Computed values

TaVMn [Amm2, no. 38] by DFT-r2SCAN -> magnetization M 0.00 μ_B/atom
terbium metaborate (TbB₃O₆) [R3, no. 146] by DFT-PBE -> volumetric mass density 5.73 g/cm^3
MnTcO₃ [R32, no. 155] by r²SCAN+U -> volumetric mass density 5.88 g/cm^3
Cs₆RbSbTe [P6̄, no. 174] by DFT-PBE -> volumetric mass density 3.12 g/cm^3, decomposition energy (negative if stable) 47 meV/atom, cohesive energy 1.60 eV atom⁻¹
LiSbS₂ [Pna2₁, no. 33] by DFT-r2SCAN -> enthalpy of formation -0.76 eV atom⁻¹
ordered MnBr₁.₅Cl₁.₅ [R3, no. 146] by r²SCAN+rVV10 -> largest atom-resolved magnetic moment 4.30 μB, magnetization 0.46 T, energetic preference for ferromagnetism over the lowest-lying alternative ordering 7 meV per magnetic atom
Ca₂SbF₄ [R3̄m, no. 166] by DFT-r2SCAN -> computed band-gap energy 0.39 eV
double perovskite Ba₂MgMoO₆ by r²SCAN+rVV10 -> volumetric mass density 6.21 g/cm^3, decomposition energy (negative if stable) -49 meV/atom, cohesive energy 5.90 eV atom⁻¹
Sc₂Fe₃Os [P6₃/mmc, no. 194] by DFT-r2SCAN -> enthalpy of formation -0.26 eV atom⁻¹
Ba₂CuWO₆ [C2/c, no. 15] by DFT-r2SCAN -> magnetization M 0.00 μ_B/atom
Ca₂Au₂O₅ [P4₂/m, no. 84] by DFT-PBE -> volume 14.4 A^3/atom
V₂SiP [Pmn2₁, no. 31] by DFT-r2SCAN -> volume 13.5 A^3/atom